Computed values

amorphous GeS2, one Xe atom, at one cell's bottleneck, centred 2.59 Å from the nearest atom of the undisturbed glass, closest contact Xe to S 3.30 Å; r2SCAN+rVV10 (remark: not checked against measurements; a learned potential made the glass; the top is approximate, as no saddle converged); barrier to permeation (highest point of the easiest path through the glass, relative to the free gas) 0.82 eV; barrier to diffusion (highest point of the easiest path through the glass, relative to the lowest site) 0.83 eV; zero-point correction to the barrier to permeation 0.01 eV
amorphous Ga-Zn-O with Ga:Zn = 1:2, Zn atom (neighbours O at 1.95, 1.97 and 2.02 Å; nearest metal Zn at 2.59 Å; 1.95 Å from the defect) with the most spin in its sphere at an O vacancy holding one H (charge 0; as H on metal; the missing O was bonded to 1 Ga and 3 Zn; nearest metals Zn at 1.7 Å, Zn at 2.0 Å, Zn at 2.1 Å, Ga at 2.2 Å and Zn at 3.3 Å); DFT (r2SCAN) (remark: not checked against measurements; a learned potential made the glass; the isotropic part lacks core polarization; this form is never the stable one in HSE06); isotropic ⁶⁷Zn hyperfine coupling 307 MHz; principal ⁶⁷Zn hyperfine value (smallest in size) 296 MHz; principal ⁶⁷Zn hyperfine value (middle in size) 298 MHz; principal ⁶⁷Zn hyperfine value (largest in size) 326 MHz
monoclinic zirconium oxide, silicon at the zirconium position neighboring germanium at the zirconium position, charge -2, C1 symmetry, local vibrational mode: the 2nd highest of 3; DFT (r2SCAN) (remark: its lab check passed, but had no case like this; the structure may be metastable in r2SCAN); harmonic wavenumber 906 cm-1; harmonic wavenumber (³⁰Si in place of ²⁸Si at the defect's Si) 897 cm-1
bare Pt(111) slab, C atom (in C5MoO5; bonded to O, and to 3 Pt of the surface) of reacted Mo(CO)6 (split into C5MoO5 (on Pt) and CO (on Pt)), coverage 0.94 per nm²; RPBE ΔSCF on r2SCAN+rVV10 geometries (remark: not checked against measurements; other products may be lower); core-level C 1s binding-energy shift (relative to C bonded to O and Mo in gaseous hexacarbonylmolybdenum, after adding the adsorbate-free surface's work function) -1.80 eV